Relaxed structures from a DFT study of B on Ga's site next to Mn on Ga's site in GaN (P63mc)

They can include metastable forms, forms that only their symmetry keeps from distorting, and reference structures, such as a clean host or a free molecule. Many lattices were held, and may come from another functional. Learned potentials proposed many of the starting structures, and made any amorphous part.

A supercell with the defect (1 B, 34 Ga, 1 Mn and 36 N atoms, charge +2, net moment 2 μB), relaxed in r2SCAN:
72
Lattice="-7.9599 2.7574 5.1846 7.9599 -2.7574 5.1846 4.7759 8.2721 5.1846" pbc="T T T"
N 0.036 1.788 1.961
Ga -1.599 0.933 2.535
Ga 1.64 0.844 2.619
N 6.351 -1.84 4.499
N 4.765 0.914 4.498
N -1.662 0.987 4.55
N -3.166 3.579 4.546
N 0.012 3.679 4.543
N 1.579 0.905 4.555
N 3.18 3.674 4.551
Ga 4.729 -0.945 5.048
Ga 3.178 1.836 5.183
Ga 6.376 1.836 5.17
Mn -3.151 1.857 5.188
Ga 0.024 1.865 5.199
Ga -1.557 4.592 5.203
Ga 1.6 4.603 5.199
Ga 4.769 4.588 5.194
Ga 3.2 7.355 5.183
N -3.026 1.939 6.891
N 4.77 -0.93 7.029
N 0.04 1.839 7.14
N 3.193 1.823 7.148
N 6.385 1.84 7.135
N -4.794 4.599 7.133
N -1.57 4.626 7.145
N 4.754 4.578 7.146
N 0.01 7.383 7.114
N 1.592 4.61 7.154
N 3.212 7.358 7.15
N 7.885 4.859 7.275
N 6.564 7.154 7.271
Ga -1.544 0.911 7.743
Ga 4.789 0.897 7.712
Ga -3.179 3.741 7.741
Ga 0.025 9.206 7.745
Ga 1.61 0.89 7.789
Ga 7.982 0.905 7.775
Ga 0.011 3.681 7.789
Ga 3.168 3.667 7.787
Ga 6.329 3.672 7.798
Ga 9.518 3.758 7.815
Ga 1.587 6.448 7.788
Ga 4.764 6.393 7.802
Ga -4.801 6.462 7.785
Ga -1.577 6.466 7.792
B 7.548 6.195 7.944
N 7.865 6.381 9.434
N 0.003 3.665 9.74
N 3.175 3.659 9.743
N 6.344 3.656 9.74
N 4.74 6.435 9.744
N 1.591 0.867 9.764
N 9.56 3.687 9.75
N -1.563 6.466 9.762
N 1.554 6.463 9.765
N -3.138 9.197 9.762
N 0.11 9.255 9.752
Ga 7.949 4.587 10.336
Ga 6.35 7.338 10.339
Ga -0.005 1.826 10.366
Ga 3.152 1.829 10.379
Ga 1.58 4.604 10.383
Ga 4.757 4.585 10.398
Ga 3.155 7.341 10.388
Ga -0.003 7.407 10.457
Ga -1.543 10.076 10.454
N 4.77 4.596 12.346
N 1.565 4.663 12.335
N 6.385 7.331 12.3
N 3.179 7.358 12.327
Ga 4.787 6.432 12.977

A supercell with the defect (1 B, 34 Ga, 1 Mn and 36 N atoms, charge +2, net moment 2 μB), relaxed in HSE06:
72
Lattice="-7.9599 2.7574 5.1846 7.9599 -2.7574 5.1846 4.7759 8.2721 5.1846" pbc="T T T"
N 0.035 1.788 1.961
Ga -1.6 0.932 2.531
Ga 1.64 0.847 2.621
N 6.351 -1.841 4.496
N 4.766 0.913 4.495
N -3.163 3.578 4.547
N 0.012 3.68 4.544
N 1.578 0.907 4.555
N -1.663 0.989 4.55
N 3.182 3.675 4.552
Ga 4.733 -0.943 5.046
Ga 3.179 1.837 5.182
Ga 6.375 1.838 5.169
Mn -3.15 1.859 5.192
Ga 0.024 1.868 5.198
Ga -1.555 4.591 5.204
Ga 1.601 4.602 5.199
Ga 4.771 4.589 5.195
Ga 3.198 7.353 5.183
N -3.011 1.946 6.871
N 4.77 -0.93 7.028
N 0.041 1.839 7.141
N 3.195 1.823 7.148
N 6.383 1.841 7.136
N -4.793 4.599 7.134
N -1.568 4.627 7.145
N 4.753 4.578 7.147
N 0.01 7.384 7.114
N 1.593 4.609 7.155
N 3.211 7.358 7.151
N 7.883 4.857 7.277
N 6.561 7.153 7.273
Ga -1.533 0.904 7.742
Ga 4.789 0.895 7.709
Ga -3.177 3.752 7.739
Ga 0.026 9.207 7.742
Ga 1.612 0.891 7.787
Ga 7.98 0.907 7.775
Ga 0.012 3.681 7.79
Ga 3.168 3.666 7.787
Ga 6.325 3.671 7.8
Ga 9.52 3.756 7.818
Ga 1.586 6.447 7.787
Ga 4.76 6.391 7.803
Ga -4.8 6.462 7.786
Ga -1.575 6.467 7.792
B 7.538 6.189 7.947
N 7.86 6.378 9.435
N 0.002 3.665 9.741
N 3.175 3.658 9.745
N 6.342 3.654 9.742
N 4.737 6.436 9.745
N 1.591 0.868 9.765
N 9.558 3.686 9.752
N -1.563 6.468 9.763
N 1.554 6.461 9.767
N -3.139 9.198 9.763
N 0.111 9.255 9.754
Ga 7.947 4.584 10.334
Ga 6.345 7.34 10.336
Ga -0.005 1.826 10.365
Ga 3.151 1.829 10.379
Ga 1.579 4.602 10.383
Ga 4.756 4.584 10.398
Ga 3.153 7.338 10.388
Ga -0.003 7.407 10.456
Ga -1.544 10.077 10.452
N 4.771 4.596 12.347
N 1.565 4.661 12.336
N 6.385 7.333 12.3
N 3.179 7.357 12.327
Ga 4.788 6.431 12.976

A supercell with the defect (1 B, 34 Ga, 1 Mn and 36 N atoms, charge +2, net moment 2 μB), relaxed in PBEsol:
72
Lattice="-7.9599 2.7574 5.1846 7.9599 -2.7574 5.1846 4.7759 8.2721 5.1846" pbc="T T T"
N 0.035 1.788 1.961
Ga -1.6 0.933 2.536
Ga 1.639 0.845 2.619
N 6.351 -1.84 4.499
N 4.765 0.914 4.498
N -3.167 3.573 4.548
N 0.011 3.679 4.542
N 1.578 0.906 4.555
N -1.667 0.989 4.552
N 3.181 3.674 4.551
Ga 4.73 -0.944 5.051
Ga 3.177 1.836 5.183
Ga 6.375 1.837 5.171
Mn -3.152 1.857 5.186
Ga 0.021 1.866 5.198
Ga -1.558 4.59 5.203
Ga 1.6 4.602 5.199
Ga 4.77 4.588 5.194
Ga 3.2 7.354 5.183
N -3.027 1.938 6.883
N 4.77 -0.929 7.03
N 0.038 1.839 7.14
N 3.193 1.823 7.148
N 6.384 1.841 7.136
N -4.795 4.599 7.133
N -1.571 4.624 7.144
N 4.755 4.578 7.145
N 0.01 7.383 7.114
N 1.592 4.609 7.154
N 3.212 7.358 7.151
N 7.888 4.859 7.273
N 6.566 7.157 7.269
Ga -1.543 0.91 7.744
Ga 4.788 0.897 7.714
Ga -3.18 3.741 7.742
Ga 0.026 9.206 7.748
Ga 1.61 0.889 7.788
Ga 7.981 0.906 7.775
Ga 0.011 3.681 7.789
Ga 3.169 3.667 7.787
Ga 6.329 3.673 7.799
Ga 9.519 3.757 7.815
Ga 1.587 6.448 7.788
Ga 4.765 6.393 7.802
Ga -4.801 6.461 7.785
Ga -1.576 6.465 7.792
B 7.554 6.198 7.94
N 7.865 6.381 9.434
N 0.003 3.665 9.74
N 3.176 3.659 9.743
N 6.345 3.656 9.741
N 4.741 6.436 9.743
N 1.59 0.867 9.762
N 9.56 3.686 9.75
N -1.563 6.466 9.761
N 1.555 6.462 9.765
N -3.138 9.197 9.761
N 0.113 9.256 9.754
Ga 7.951 4.588 10.337
Ga 6.35 7.339 10.338
Ga -0.006 1.826 10.366
Ga 3.152 1.828 10.379
Ga 1.58 4.603 10.384
Ga 4.757 4.585 10.398
Ga 3.155 7.342 10.388
Ga -0.003 7.408 10.457
Ga -1.543 10.075 10.454
N 4.77 4.596 12.346
N 1.566 4.661 12.335
N 6.385 7.331 12.299
N 3.179 7.358 12.327
Ga 4.788 6.432 12.976

A supercell with the defect (1 B, 34 Ga, 1 Mn and 36 N atoms, charge +2, net moment 2 μB), relaxed in RPBE:
72
Lattice="-7.9599 2.7574 5.1846 7.9599 -2.7574 5.1846 4.7759 8.2721 5.1846" pbc="T T T"
N 0.037 1.786 1.963
Ga -1.601 0.934 2.538
Ga 1.64 0.842 2.618
N 6.35 -1.84 4.5
N 4.764 0.915 4.5
N 0.011 3.679 4.541
N 1.577 0.906 4.555
N -1.669 0.987 4.554
N -3.169 3.575 4.55
N 3.18 3.674 4.551
Ga 4.727 -0.945 5.049
Ga 3.177 1.837 5.184
Ga 6.374 1.836 5.17
Mn -3.159 1.854 5.195
Ga 0.02 1.865 5.199
Ga -1.558 4.591 5.203
Ga 1.599 4.602 5.199
Ga 4.77 4.588 5.192
Ga 3.202 7.355 5.184
N -3.072 1.913 6.907
N 4.77 -0.929 7.028
N 0.032 1.838 7.141
N 6.386 1.842 7.137
N -4.797 4.601 7.132
N -1.574 4.62 7.145
N 4.758 4.579 7.143
N 0.011 7.383 7.112
N 3.192 1.824 7.15
N 1.591 4.61 7.154
N 3.216 7.359 7.152
N 7.895 4.867 7.272
N 6.577 7.158 7.269
Ga -1.553 0.91 7.745
Ga 4.788 0.897 7.715
Ga -3.186 3.735 7.742
Ga 0.026 9.206 7.747
Ga 1.607 0.889 7.788
Ga 7.982 0.903 7.774
Ga 0.009 3.679 7.79
Ga 3.17 3.669 7.787
Ga 6.336 3.676 7.796
Ga 9.518 3.759 7.814
Ga 1.589 6.449 7.787
Ga 4.773 6.396 7.8
Ga -4.802 6.462 7.784
Ga -1.576 6.463 7.792
B 7.57 6.207 7.934
N 7.875 6.386 9.426
N 0.003 3.664 9.741
N 3.177 3.66 9.743
N 6.347 3.657 9.74
N 4.744 6.436 9.742
N 0.11 9.254 9.749
N 1.589 0.866 9.763
N 9.562 3.687 9.751
N -1.56 6.466 9.761
N 1.555 6.463 9.763
N -3.136 9.198 9.761
Ga 7.952 4.592 10.334
Ga 6.356 7.337 10.337
Ga -0.008 1.825 10.366
Ga 3.152 1.829 10.377
Ga 1.581 4.604 10.383
Ga 4.759 4.586 10.398
Ga 3.158 7.342 10.387
Ga -0.001 7.407 10.459
Ga -1.542 10.077 10.456
N 4.771 4.595 12.346
N 1.564 4.664 12.334
N 6.387 7.331 12.297
N 3.181 7.356 12.327
Ga 4.789 6.433 12.976
